Calculated properties

intermediate in the aqueous oxidation of the Si-C bond of Si(OH)F2-CH3 (a cluster model of a low-k organosilicate) by H2SO5, 3 further explicit waters, etchant at 1 mol/L, its parts already together, multistep oxidation; at this point: adduct
functional: B3LYP-D4/C-PCM
Si-C distance (bond to the leaving group): 1.857 Å

Ga(OH)2(H2O)-OSi(OH)3 + HF2⁻ reaction in water (Ga–O bond breaking, Ga silicate cluster model), 3 extra explicit H2O, [etchant] = 1 M, incoming ligand coordinates to the metal first
functional: r²SCAN-D4/SMD//B3LYP-D4
remark: this method missed its lab check; includes the metal's uptake of water; the metal may hold too few waters; forms with a further bridge, which can be much lower, were left out
Gibbs energy of the third transition state relative to the separated reactants (H transfer, 25 °C): -36.7 kJ/mol